{"formula": "Co1 O3 Pd1", "sg": "R3̄, No. 148", "case": "neutral cobalt self-interstitial (Coᵢ), 40 atoms/cell", "xc": "DFT (PBEsol)", "density of states within about 0.4 eV of the Fermi level [states/eV per atom]": 0.747}
{"formula": "C6 Hf1 Ta5", "sg": "P4/mmm, No. 123", "case": "neutral carbon vacancy (VC) (site 4 of 4), 48 atoms/cell", "xc": "r2SCAN+SOC", "density of states within about 0.4 eV of the Fermi level [states/eV per atom]": 0.292}